crystal & symmetry & theory & Pt-site bond length averaged over the 6 nearest neighbours [Å] \\
\hline
HfPtS4 & C2/m & PBE+D3(BJ) & 2.423 \\
Pt2PAsSe6 & Cm & rev-vdW-DF2 & 2.570 \\
ordered PtReSe3.5Te0.5 & Pm & PBE+D3(BJ) & 2.553 \\
Hf3PtS8 & P2/m & PBE+D3(BJ) & 2.426 \\
PdPtTe2Se2 & P2/m & PBEsol & 2.583 \\
H4FePtO4 & P2/m & rVV10 & 2.319 \\